Simulation summary

Formula; Theory; Remark; Energy of mixing from Au and Ag in the Fm-3m structure [meV/atom]
L12-ordered Au3Ag; LDA; doubtful: it includes the strain energy of another functional's geometry; -50.13